r²SCAN run on ScRhCuSi2 (scandium rhodium copper silicide) (space group I-4m2) finished: electrons per atom (filled shells, Si 3p) = 3.1, band centre from the Fermi level (filled shells, Si 3p) = -3.94 eV
r²SCAN run on Mg-Ti-In compound MgTi2In2 (space group P4/mbm) finished: mean Bader basin volume (Mg) = 9.7 Å³, mean Bader basin volume (Ti) = 15.1 Å³, mean Bader basin volume (In) = 32.0 Å³
r2SCAN+rVV10 run on Pd3Au3Te8 (space group R-3m) finished: mean Bader charge (Pd) = -0.12 e, mean Bader charge (Au) = -0.30 e, mean Bader charge (Te) = 0.16 e
r²SCAN run on Y3O2F5 (space group Pnma) finished: elastic constant (C44) = 33.7 GPa, elastic constant (C55) = 73.6 GPa, elastic constant (C66) = 51.2 GPa
r²SCAN run on La3InS6 (space group P21212) finished: density = 4.93 g/cm³; vs experiment: density = 5.2 g/cm³ (La3InS6 type, single crystal, directly measured density)
r2SCAN+U run on CrIrO4 (chromium iridium oxide) (space group P2/c) finished: volume = 10.1 Å³/atom
r²SCAN run on YIrCuSi2 (yttrium iridium copper silicide) (space group I-4m2) finished: unscreened plasma energy of free electrons = 4.61 eV, least unscreened plasma energy over polarisations = 4.08 eV, lowest plasmon = 17.19 eV, plasmonic quality −ε1/ε2 at 633 nm = 0.29, sunlight absorbed by an opaque piece = 41 %, daylight through a 10 nm film = 38 %
r²SCAN run on Hf-Ru-Ir compound Hf2RuIr (space group Cmcm) finished: colour CIELAB (L*) = 75, colour CIELAB (a*) = 1, colour CIELAB (b*) = 2, colour CIELAB (C*) = 3